With harmonic transition-state theory on r2SCAN+rVV10//rev-vdW-DF2, we obtain for CH2CCHNH* dissociating to CH2CCHN* + H* on Al/Cu-terminated θ-CuAl2(101) (remark: the same calculation in rev-vdW-DF2 missed its lab check on barriers; the surface itself rearranges) a log10 of the backward rate constant in site⁻¹ s⁻¹ at 300 °C and unit coverages of -1.2.

With PBEsol on HSE06 geometries, we obtain for Nb on Si's site in β-Si3N4 (space group P63/m) (charge 0, spin 1/2, about Cs symmetry, nucleus: Si with 4 N at 1.70 to 1.73 Å, 3.2 Å from the atom with the most spin) a net unpaired spin inside the atomic Voronoi polyhedron of 0.008 electrons.